Simulation summary

amorphous Si3N4 with 4.3 NH2 and 4.3 NH per nm², reaction Ru(PhEt)(Et-chd) → Ru(PhEt)* + Et-chd (Ru(PhEt)(Et-chd) = (1-ethyl-1,4-cyclohexadiene)(ethylbenzene)ruthenium), 1.16 nm² cell, gas at 10 Pa by transition-state theory on rev-vdW-DF2//r²SCAN+rVV10 (remark: this method missed its lab check on sticking probabilities; a lower path may exist; an approximate top, which may be no true saddle; its edge-sharing tetrahedra may be unusually reactive; one patch of a glass that a learned potential made; the slab has a lower form) => log10 of the backward rate constant (s⁻¹) at 250 °C 11.3, lg of the reactive collision probability at the surface at 250 °C -18.6
clean TiN (100) facet, reaction [C2H3O2]* + MoO2Br2 → Br* + [C2H3O2]MoO2Br* at a full inhibitor layer of acetic acid (bound by AcOH → C2H3O2* + ½ H2; 5.6 per nm²), in-plane cell area 1.78 nm², pressure of the gas 10 Pa by transition-state theory on rev-vdW-DF2//r²SCAN+rVV10 (remark: not checked against measurements; from a constrained structure, not a true saddle; in the adsorbed product the ligand only bridges to the surface; the constraint may raise the top; with estimated vibrations) => log10 of the backward rate constant (s⁻¹) at 400 °C 7.0
amorphous HfO2 with 6.7 OH per nm², reaction O-H* + Hf(OtBu)4 → O-Hf(OtBu)3* + tBuOH (Hf(OtBu)4 = tetrakis(tert-butoxo)hafnium) at a full inhibitor layer of butylphosphonic acid (bound by BuPO3H2 + OH* → PC4H10O3* + H2O; 3.3 per nm²), less one molecule per cell,, 1.19 nm² cell, gas at 10 Pa by transition-state theory on optB88-vdW//r²SCAN+rVV10 (remark: not checked against measurements; a surface atom is drawn up, over an unknown barrier; an unconfirmed saddle; one patch of a glass that a learned potential made; with estimated vibrations) => log10 of the backward rate constant (s⁻¹) at 250 °C 12.0, lg of the reactive collision probability at the surface at 250 °C -4.2
clean (111) surface of copper, reaction C6H13S* + H2 → HexSH + H* at a full inhibitor layer of hexanethiol (bound by HexSH → C6H13S* + ½ H2; 6.1 per nm²), in-plane cell area 1.48 nm², pressure of the gas 10 Pa by transition-state theory on r²SCAN+rVV10 (remark: this method missed its lab check on layers' densities and losses; a higher saddle may lie on the way) => log10 of the backward rate constant (s⁻¹) at 250 °C 7.4, lg of the reactive collision probability at the surface at 250 °C -14.0
clean (110) surface of tungsten, reaction MoCl5 → MoCl4* + Cl* at a full inhibitor layer of trichloro(propyl)silane (bound by Si(nPr)Cl3 → SiC3H7* + 3 Cl*; 1.3 per nm²), in-plane cell area 1.48 nm², pressure of the gas 10 Pa by transition-state theory on optB88-vdW//r²SCAN+rVV10 (remark: not checked against measurements; from a constrained structure, not a true saddle; other bonds change too; the inhibitors move aside, over an unknown barrier; with estimated vibrations) => log10 of the backward rate constant (s⁻¹) at 400 °C 11.1
clean (0001) surface of ruthenium, reaction MoCl5 → MoCl4* + Cl* at a full inhibitor layer of trimethoxy(propyl)silane (bound by Si(nPr)(OMe)3 → SiC6H15O3* + ½ H2; 1.9 per nm²), less one molecule per cell,, in-plane cell area 1.57 nm², pressure of the gas 10 Pa by transition-state theory on optB88-vdW//r²SCAN+rVV10 (remark: not checked against measurements; other bonds change too; with estimated vibrations) => log10 of the backward rate constant (s⁻¹) at 400 °C 8.0
clean (110) surface of molybdenum, reaction MoCl5 → MoCl4* + Cl* at a full inhibitor layer of phenol (bound by phenol → C6H5O* + ½ H2; 2.6 per nm²), in-plane cell area 1.54 nm², pressure of the gas 10 Pa by transition-state theory on r²SCAN+rVV10 (remark: not checked against measurements; each molecule is taken to wait as the bound ion; with estimated vibrations) => log10 of the backward rate constant (s⁻¹) at 400 °C 12.1
SiOCH model surface of methylated a-SiO2 (2.8 Si-CH3/nm², 1.4 OH/nm²), reaction O-H* + Ru(PhEt)(Et-chd) → O-Ru(PhEt)(Et-chd·H)* (Ru(PhEt)(Et-chd) = (1-ethyl-1,4-cyclohexadiene)(ethylbenzene)ruthenium) at a full inhibitor layer of acetic acid (bound by AcOH + OH* → C2H3O2* + H2O; 0.7 per nm²), in-plane cell area 1.45 nm², pressure of the gas 10 Pa by transition-state theory on HSE06-D3(BJ)//r²SCAN+rVV10 (remark: not checked against measurements; one patch of a glass that a learned potential made; the slab may have a lower form; with estimated vibrations) => log10 of the backward rate constant (s⁻¹) at 250 °C 5.5
amorphous Al2O3 with 7.2 OH per nm², reaction C3H9OSi* + H2 → C3H10OSi + H* at a full inhibitor layer of chlorotrimethylsilane (bound by SiMe3Cl + H* → SiC3H9* + HCl; 2.7 per nm²), 1.11 nm² cell, gas at 10 Pa by transition-state theory on rev-vdW-DF2//r²SCAN+rVV10 (remark: r2SCAN+rVV10 missed its lab check on layers' densities and losses; one patch of a glass that a learned potential made; other bonds change too; the slab has a lower form) => log10 of the backward rate constant (s⁻¹) at 250 °C 7.9, Arrhenius activation energy for desorption of the gaseous product at 250 °C 0.96 eV, log10 of the desorption rate constant of the gaseous product in s⁻¹ at 250 °C 9.1